## intermetallic NiAl (Pm-3m), random distribution of aluminum vacancies, 12% of Al sites, equivalent to 6.1 per 100 total lattice sites
r²SCAN on PBEsol geometries results
DOS at E_F: 0.48 states/(eV atom)

## CoSi2 (Fm-3m), free-standing 1.64 nm diameter [100] nanowire, 90 atoms per repeat, as Co30Si60
PBEsol on rescaled r²SCAN geometries results
remark: partly reconstructed from the ideal cut
DOS at E_F: 0.428 states/(eV atom)